Task: estimate the HISS+SOC result for LaAu₂GaSn in P4/nmm, tetragonal.
Answer: computed band gap 0.00 eV

Measurements on bulk Rh (Fm-3m) find a band gap of 0 eV (a metal, no gap).
Task: estimate the DFT (LDA) result for the Rh(001) surface (thickness t = 9.4 Å).
Answer: computed band gap 0.00 eV

Task: estimate the HISS result for a sheet of UWO4F4.
Answer: computed band gap 3.00 eV

Task: estimate the HSE03 result for Zr₂Co₂Au in P4/mbm, tetragonal.
Answer: computed band gap 0.00 eV

Task: estimate the DFT-PBEsol result for CoCuCr₂O₈ in C2/m, monoclinic (remark: doubtful: the gap is so narrow that the bands may be crossed or inverted).
Answer: computed band gap 0.10 eV

Task: estimate the DFT-HSE06 result for the (010) surface of Sc3RhGaAl2Sn2 in Amm2 (17.9 Å film).
Answer: computed band gap 0.00 eV

Q: What does DFT-HSE06 give for the Hf₃TaNb₂C₆(010) surface in C2/m, monoclinic (thickness t = 4.8 Å)?
A: The computed band gap is 0.00 eV.

Q: What does HISS+SOC give for a sheet of Bi2Sb2Se3Te3 in P2/m (2 layers)?
A: The computed band gap is 0.28 eV.

Task: estimate the DFT-HSE06 result for the Ba₃MnSb₂O₆(10-10) surface in P-3m1, trigonal (thickness t = 15.0 Å).
Answer: computed band gap 0.00 eV

Task: estimate the DFT-PBEsol result for Cs₄CrTe₄ in I-42m, tetragonal.
Answer: computed band gap 0.42 eV

Task: estimate the DFT-HSE06 result for the YAsS(010) surface in Pnma, orthorhombic (thickness t = 7.5 Å).
Answer: computed band gap 0.96 eV

Q: What does DFT-r2SCAN give for the (10-10) surface of MgNi2In in P63/mmc (11.1 Å film)?
A: The computed band gap is 0.00 eV.